With r2SCAN+D3(BJ), we obtain for Pb4H6Cl10Si4 (P-1, triclinic) (under 3 GPa pressure) a lowest optical phonon frequency at Γ (imaginary shown as negative) of 27.19 cm-1. Calculations on the sodium cadmium bromide NaCdBr3 (R-3, rhombohedral) with r2SCAN yield a lowest optical phonon frequency at Γ (imaginary shown as negative) of 49.92 cm-1. With r2SCAN, we obtain for PtS (P42/mmc) (+1.5% biaxial strain in the (001) plane) a lowest optical phonon frequency at Γ (imaginary shown as negative) of 107.2 cm-1. Calculations on Fe2Co5Ni intermetallic (I4/mmm, tetragonal) with EAM (force field) yield a lowest optical phonon frequency at Γ (imaginary shown as negative) of 107.8 cm-1. With PET-MAD-S 1.6 (machine-learned potential), we obtain for the lanthanum yttrium bismuth antimonide La2YBiSb (Pmc21, orthorhombic) a lowest optical phonon frequency at Γ (imaginary shown as negative) of 57.34 cm-1. With vdW-DF, we obtain for Ca2ZrO4 (I4/mmm) a lowest optical phonon frequency at Γ (imaginary shown as negative) of -118.9 cm-1. Calculations on C48H20I4 (P-1) with PET-MAD-S 1.6+D3(BJ) (machine-learned potential) yield a lowest optical phonon frequency at Γ (imaginary shown as negative) of 18.99 cm-1. Calculations on Y5ScIr3Pd3 intermetallic (Imm2, orthorhombic) with MACE-MPA-0 (machine-learned potential) yield a lowest optical phonon frequency at Γ (imaginary shown as negative) of 56.70 cm-1.